PBEsol run on AlB₄N₅ (space group Imm2, No. 44), (001)-plane biaxial strain: +2% finished: E_strain = 10.44 meV atom⁻¹, half-trace of the in-plane stress tensor (compression negative) = 12.45 GPa
PBEsol run on gallium(II) sulfide (GaS) (space group Pnnm, No. 58), +2% [100] uniaxial strain finished: E_strain = 0.086 meV atom⁻¹, stress along the uniaxial loading direction (positive for tension) = 0.066 GPa
SevenNet-0 (machine-learned potential) run on Sn₇Se₅Te₂ (space group R3̄m, No. 166), applied [112̄0]–[0001] shear of +4.5% finished: E_strain = 5.901 meV atom⁻¹, shearing stress = 1.502 GPa
Stillinger-Weber (force field) run on Cd₃STe₂ (space group Imm2, No. 44), (001)-plane biaxial strain: -1% finished: E_strain = 1.367 meV atom⁻¹, half-trace of the in-plane stress tensor (compression negative) = -0.713 GPa
PET-MAD-S 1.6 (machine-learned potential) run on Nb₂AlC (space group R3̄m, No. 166), (0001)-plane biaxial strain: +1.5% finished: E_strain = 5.169 meV atom⁻¹, half-trace of the in-plane stress tensor (compression negative) = 3.846 GPa
PBEsol run on wurtzite zinc selenide (space group P6₃mc, No. 186), applied [112̄0]–[11̄00] shear of +3.6% finished: E_strain = 2.475 meV atom⁻¹, shearing stress = 0.983 GPa
r2SCAN run on Cs₂Pd₂PtSe₄ (space group Fmmm, No. 69), +1.5% biaxial strain parallel to (010), zero out-of-plane strain finished: E_strain = 1.783 meV atom⁻¹, half-trace of the in-plane stress tensor (compression negative) = 0.618 GPa
vdW-DF2 run on gallium tantalate (GaTaO₄) (space group Cmmm, No. 65), +3% [010] uniaxial strain finished: E_strain = 5.275 meV atom⁻¹, stress along the uniaxial loading direction (positive for tension) = 4.728 GPa